At the r2SCAN level, Y6Sc7Te8Se6 (R-3) shows a calculated band gap of 0.00 eV.